PBEsol predicts that VNbMo2O10 (space group P4mm) (+1.2% shear strain between [001] and [100]) has a density of states within about 0.4 eV of the Fermi level of 0.264 states/eV per atom, a spin polarisation near the Fermi level of -4.33 % and a largest spin moment on one atom of 0.482 μB.